- gaseous TeMe(OSiMe3), name: methyl(trimethylsiloxo)tellurium: ωB97M-V//ωB97X-D3(BJ) Te 5p AO contribution to the excess-electron MO (optimized anion) 70 %, O 2p AO contribution to the excess-electron MO (optimized anion) 20 %, fraction of the relaxed anion's excess-electron orbital outside the occupied free-atom shells 4 %, √⟨r²⟩ of the excess-electron orbital at the anion's equilibrium structure 2.0 Å